{"formula": "Li4YNp3S8", "sg": "R-3m", "xc": "r2SCAN", "site moments (Y) [μB]": 0.03, "site moments (Np) [μB]": 3.61}
{"formula": "orthorhombic KBaPSe4", "sg": "Pnma", "xc": "r2SCAN+rVV10", "elastic constant (C11) [GPa]": 23.4, "elastic constant (C12) [GPa]": 5.7, "elastic constant (C13) [GPa]": 20.6, "elastic constant (C22) [GPa]": 52.9, "elastic constant (C23) [GPa]": 12.0, "elastic constant (C33) [GPa]": 33.0}
{"formula": "triclinic V2W4Mo", "sg": "P1", "xc": "r2SCAN", "elastic constant (C45) [GPa]": 12.7, "elastic constant (C46) [GPa]": -8.8, "elastic constant (C56) [GPa]": 4.5}
{"formula": "LiCr2F6", "sg": "Pc", "xc": "r2SCAN+U", "mean Bader charge (Li) [e]": 0.93, "mean Bader charge (Cr) [e]": 1.85, "mean Bader charge (F) [e]": -0.77}
{"formula": "Rb2BeSiO4", "sg": "Fddd", "xc": "r2SCAN shifted to the HSE06 gap", "refractive index at long wavelengths": 1.56, "electronic permittivity": 2.45, "refractive index at 589 nm": 1.58, "birefringence at long wavelengths": 0.019, "birefringence at 589 nm": 0.020, "Abbe number": 72}
{"formula": "rhombohedral Sc4NiPdCu2", "sg": "R-3m", "xc": "r2SCAN", "interband ε2 (0.5 eV)": 47, "interband ε2 (0.75 eV)": 16, "interband ε2 (1 eV)": 12, "interband ε2 (1.25 eV)": 6.1, "interband ε2 (1.5 eV)": 5.0, "interband ε2 (2 eV)": 6.6}
{"formula": "monoclinic La8RuIn2", "sg": "C2/m", "xc": "r2SCAN", "mean Bader charge (La) [e]": 0.72, "mean Bader charge (Ru) [e]": -2.14, "mean Bader charge (In) [e]": -1.79}
{"formula": "margarite-2M1 (CaAl4Si2O10(OH)2)", "xc": "r2SCAN", "electrons per atom (filled shells, Al 3p)": 0.7, "band centre from the valence band top (filled shells, Al 3p) [eV]": -3.81, "electrons per atom (filled shells, H 1s)": 0.3, "band centre from the valence band top (filled shells, H 1s) [eV]": -5.54, "electrons per atom (filled shells, Si 3p)": 0.9, "band centre from the valence band top (filled shells, Si 3p) [eV]": -4.69}
{"formula": "tetragonal Rb2PtF4", "sg": "P4/mmm", "xc": "r2SCAN", "mean Bader charge (Rb) [e]": 0.91, "mean Bader charge (Pt) [e]": 1.00, "mean Bader charge (F) [e]": -0.70}
{"formula": "orthorhombic Sc8FeBi2", "sg": "Immm", "xc": "r2SCAN", "nearest neighbours (Sc–Fe) [Å]": 2.43, "nearest neighbours (Sc–Sc) [Å]": 3.09, "nearest neighbours (Sc–Bi) [Å]": 3.17}
{"formula": "K3Pr2HoO6", "sg": "C2/m", "xc": "r2SCAN", "hole mass (at 7° from a) [m_e]": 3.0, "hole mass (along b) [m_e]": 3.8, "hole mass (at 7° from the normal to the ab plane) [m_e]": 14}
{"formula": "triclinic C18H30N4S2", "sg": "P-1", "xc": "r2SCAN+rVV10", "field gradient Vzz (S) [×10²¹ V/m²]": -23.7, "field gradient's asymmetry (S)": 0.75, "quadrupole coupling size (S) [MHz]": 39.7, "highest NQR line (S) [MHz]": 21.6}
{"formula": "monoclinic La3Ni2Zn", "sg": "P21/c", "xc": "r2SCAN", "mean Bader charge (La) [e]": 1.00, "mean Bader charge (Ni) [e]": -1.30, "mean Bader charge (Zn) [e]": -0.40}
{"formula": "monoclinic Yb(O2)F2", "sg": "C2/m", "xc": "HSE06", "sizes of the largest moments within atomic spheres (Yb) [μB]": 0.96, "sizes of the largest moments within atomic spheres (O) [μB]": 0.31}
{"formula": "tetragonal NiAs2O4", "sg": "P42/mbc", "xc": "r2SCAN+U", "magnetic moment [μB/atom]": 0.00}
{"formula": "L21 MnCo2As", "xc": "r2SCAN with spin–orbit coupling", "spin magnetisation [T]": 1.48}